Simulation summary

the reaction CH3CH2OH* → CH3CH2O* + H* on Ru(0001) precovered with 1.3 PhEt per nm², 1.59 nm² cell, PhEt: ethylbenzene by rev-vdW-DF2 (remark: this method missed its lab check on clean surfaces' barriers; the clean surface's cell may differ in width) → energy of the transition state less that on the clean surface, both relative to the gas 0.10 eV
reaction Mo((CH3)3CN)2(N(CH3)2)2* → Mo(CH3C(CH2)(CH3)N)((CH3)3CN)(N(CH3)2)2* + H* on Mo(110) precovered with 24.0 B per nm², simulation cell of 1.75 nm² in the surface plane by rev-vdW-DF2 (remark: this method missed its lab check on clean surfaces' barriers; the search may have missed a lower arrangement of the layer; it binds differently on the clean surface) → energy of the transition state less that on the clean surface, both relative to the gas 1.51 eV